Simulation summary

Task: estimate the r²SCAN result for La8Ge5S in I-4, No. 82.
Answer: average volume per atom 28.7 Å³/atom

Q: What does r2SCAN+U give for Cu2CoTeO6 in I2_12_12_1, No. 24?
A: The average volume per atom is 11.0 Å³/atom.

Task: estimate the r2SCAN+rVV10 result for YCu2Si2 in I4/mmm, No. 139.
Answer: average volume per atom 15.4 Å³/atom

Task: estimate the r²SCAN result for Hf2ZnN in P6_3/mmc, No. 194.
Answer: average volume per atom 15.5 Å³/atom